crystal; space group; theory; uncorrected DFT energy gap of the chalcopyrite-type structure [eV]
TlAgO2; R-3m; the relaxation of a second structure type (r2SCAN); 0.00